DFT results

Crystal & Symmetry & Case & Method & Remark & Result \\
\hline
RbNa2CuS2 & I4/mmm, #139 & - & PBEsol+D3(BJ) & - & lowest zone-centre optic mode frequency (negative when imaginary) 27.95 cm-1 \\
Hf2MnVPt4 & Cmmm & on the lattice of Mo2MnVPt4 & PET-OMat-S (machine-learned potential) & - & lowest zone-centre optic mode frequency (negative when imaginary) 82.80 cm-1 \\
V2Sn & I4/mmm, #139 & under 6 GPa & MACE-MPA-0 (machine-learned potential) & - & lowest zone-centre optic mode frequency (negative when imaginary) 172.8 cm-1 \\
Ca2Pd3Si & R-3m, #166 & - & hybrid DFT (HSE06) & - & lowest zone-centre optic mode frequency (negative when imaginary) 78.18 cm-1 \\
SrIr2O6 & P-31m, #162 & - & DFT (r2SCAN) & doubtful & lowest zone-centre optic mode frequency (negative when imaginary) 52.96 cm-1 \\
AlBN2 & Pmn2_1, #31 & -1% equibiaxial strain in (001) & DFT (r2SCAN) & - & lowest zone-centre optic mode frequency (negative when imaginary) 288.8 cm-1; mean phonon thermal conductivity κ_ph at a temperature of 300 K 77.19 W/mK; average κ_L at 300 K (isotopically pure) 79.06 W/mK \\
cubic titanium(IV) sulfide & Fd-3m, #227 & -1.5% equibiaxial strain in (110) & DFT (r2SCAN) & doubtful & lowest zone-centre optic mode frequency (negative when imaginary) -40.41 cm-1 \\
wurtzite gallium(III) arsenide & P6_3mc, #186 & -3% equibiaxial strain in (11-20) & DFT (LDA) & - & lowest zone-centre optic mode frequency (negative when imaginary) 45.38 cm-1 \\
YRhPO & P4/nmm, #129 & - & SevenNet-l3i5 (machine-learned potential) & - & lowest zone-centre optic mode frequency (negative when imaginary) -71.27 cm-1 \\
Ga7NP6 & I-4m2, #119 & - & DFT (r2SCAN) & - & lowest zone-centre optic mode frequency (negative when imaginary) 64.11 cm-1 \\
ZnHfO3 & R3c, #161 & - & DFT-PBEsol & - & lowest zone-centre optic mode frequency (negative when imaginary) 78.63 cm-1; average electronic part of the relative permittivity 4.831; mean long-wavelength refractive index 2.198; birefringence Δn (n_e − n_o) -0.032 \\
Zr2Au3Ag & P4mm & - & PET-OMat-S (machine-learned potential) & - & lowest zone-centre optic mode frequency (negative when imaginary) 60.30 cm-1 \\
ZrPd2O6 & P-31m & - & DFT (r2SCAN) & - & lowest zone-centre optic mode frequency (negative when imaginary) 196.7 cm-1; average electronic part of the relative permittivity 8.739; mean long-wavelength refractive index 2.956 \\
HgSnBiP & I212121 & on the lattice of HgSnBiAs & PET-OMat-S (machine-learned potential) & - & lowest zone-centre optic mode frequency (negative when imaginary) 22.86 cm-1 \\
Au2CuSiTe4 & I-4, #82 & - & DFT (r2SCAN) & - & lowest zone-centre optic mode frequency (negative when imaginary) 29.53 cm-1 \\
MgZn2CdS2Se2 & Pm, #6 & - & DFT-PBEsol & - & lowest zone-centre optic mode frequency (negative when imaginary) 48.91 cm-1; average electronic part of the relative permittivity 6.159; mean long-wavelength refractive index 2.482 \\